At the HSE06 level, OsSbTe(010) [P21/c] (d_slab = 9.8 Å) (remark: doubtful: it includes the strain energy of another functional's geometry) shows a specific surface energy of 1.22 J m⁻².
At the LAK level, the (110) face of perite (BiPbO2Cl) (d_slab = 20.4 Å) (remark: doubtful: it includes the strain energy of another functional's geometry) shows a specific surface energy of 0.53 J m⁻².
According to r2SCAN, RuCa2Si2(001) [C2/m] (d_slab = 8.8 Å) has a specific surface energy of 0.97 J m⁻².
According to HISS, the (001) face of potassium trifluoroargentate(II) [Pnma] (d_slab = 12.0 Å) (remark: doubtful: it includes the strain energy of another functional's geometry) has a specific surface energy of 0.07 J m⁻².